| Crystal | Space group | Case | Method | Result |
|---|---|---|---|---|
| IrPdNi₂Si₄ | Pm, #6 | - | BLYP | D(E) averaged from about 0.2 eV below to about 0.2 eV above E_F 0.273 states/eV per atom |
| FeB-type TiSi | - | uniaxial strain ε = -0.75% along [001] | PBE | mean atomic volume 14.8 Å³/atom |